We ran r²SCAN on the Lu₁₅Bi₁₆TaO₄₈ (01-12) surface in No. 146 and found that its surface energy is 0.5 J/m². We ran r²SCAN on the Co₄Rh (21-1) surface in No. 11 and found that its surface energy is 2.4 J/m². When the (11-1) surface of Ag2PbHgSe3S in Cm is calculated with r2SCAN+rVV10, the surface energy is 0.4 J/m². When the ZrAu (100) surface in No. 123 is calculated with r²SCAN, the surface energy is 1.7 J/m². We ran r²SCAN on the (001) facet of Bi₁₆O₁₆(SO₃)₇(SeO₃) in No. 1 and found that its surface energy is 0.5 J/m². We ran r2SCAN+rVV10 on the ZrTiB₄ (10-12) surface in No. 191 and found that its surface energy is 3.4 J/m². We ran r²SCAN on the FePd₁₅Se₃₂ (010) surface in No. 2 and found that its surface energy is 0.6 J/m². We ran r²SCAN on the α-strontium (100) surface and found that its surface energy is 0.4 J/m². We ran r²SCAN on the Zn₂SnS₄ (112) surface in No. 82 and found that its surface energy is 0.6 J/m². When the Ga₂₄SnSi₅O₄₈ (101) surface in No. 10 is calculated with r²SCAN, the surface energy is 0.9 J/m². When the (211) surface of YCoNi in Imma is calculated with r²SCAN, the surface energy is 1.6 J/m². When the Pr₃Al₄Si₆ (10-13) surface in No. 164 is calculated with r²SCAN, the surface energy is 0.8 J/m². We ran r²SCAN on the Nb₆PtCu (201) surface in No. 200 and found that its surface energy is 2.6 J/m². When the RhBiSb (100) surface in No. 14 is calculated with RPBE, the surface energy is 0.5 J/m². When the Ta₅Ge₃ (213) surface in No. 140 is calculated with r²SCAN, the surface energy is 2.0 J/m². We ran r²SCAN on the Ti₆ON₂ (113) surface in No. 58 and found that its surface energy is 2.3 J/m².